According to r2SCAN meta-GGA, a (110)-oriented surface of chalcopyrite CuAlTe2 has an IP of 5.2 eV.